First-principles data

We ran LDA on an atomically thin sheet of rhombohedral InSbSeTe<sub>2</sub> (R3m) (2 layers thick) (remark: doubtful) and found that its electron affinity is 4.6 eV.
When orthorhombic CuSn<sub>4</sub>(110) surface (Ccce) (11.3 Å thick film) is calculated with PBE (remark: doubtful), the density of states within about 0.2 eV of the Fermi level is 0.467 states/eV per atom.
When a neutral Si-on-Pt antisite in orthorhombic PtSi (Pnma) (32-atom cell) is calculated with r2SCAN, the mean outward shift of the defect site's first shell of neighbours is 0.020 Å and the largest shift of a host atom is 0.294 Å.
When Se-site P (PSe) in orthorhombic Na<sub>2</sub>MgSe<sub>2</sub> (Ibam) (1/12 substitution) is calculated with r2SCAN, the net spin moment of the cell is 0.999 μB and the largest spin moment on one atom is 0.326 μB.